## α-cristobalite SiO2(101) with 4.9 single silanols per nm², band of the bend of OH bonded to Si (the lower in wavenumber of 2 such; one mode per cell) at the reacting site after the step O-HfCl3* + tBuOH → O-HfCl2(OtBu)* + HCl (earlier: HfCl4 binds at O-H and loses Cl as HCl), 1.6 nm² cell
r²SCAN+rVV10 results
remark: the product may have lower forms
participation of the named motion in the band: 71 %

## (0001)-oriented α-Al₂O₃ with a hydroxylated surface (15.3 bridging OH sites/nm²), band of the antisymmetric Al-C stretch of CH3 bonded to Al (one mode per cell) at the reacting site after the step O-SiMe3* + AlMe3 → O-AlMe2* + SiMe4 (earlier: SiMe3(NMe2) binds at O-H and loses NMe2 as HNMe2), in-plane cell area of 1.4 nm²
r²SCAN+rVV10 results
remark: the product may have lower forms; less sure, as it couples to atoms that were held
participation of the named motion in the band: 55 %

## hydroxylated m-HfO₂(1̄11) with 2.3 terminal and 2.3 bridging OH groups per nm², band of the bend of OH bonded to Hf and Zr (mixed with the Zr-O stretch of OH bonded to Hf and Zr; symmetric Hf-O stretch of OH bonded to two Hf; the lower in wavenumber of 2 such; one mode per cell) at the reacting site after the step O-H* + ZrCl4 → O-ZrCl3* + HCl, in-plane cell area of 1.3 nm²
r²SCAN+rVV10 results
remark: the product may have lower forms; less sure, as it couples to atoms that were held
participation of the named motion in the band: 34 %

## adsorbate-free Mo(110), band of the bend of CH bonded to two C and two Mo (mixed with the C-C stretch of CH bonded to two C and Mo; skeletal bend at CH bonded to two C and two Mo; the 2nd highest in wavenumber of 3 such; one mode per cell) at the reacting site after the step aniline → NHPh* + H* (aniline dissociates at a bond to H), in-plane cell area of 1.1 nm²
r²SCAN+rVV10 results
remark: the product may have lower forms
participation of the named motion in the band: 35 %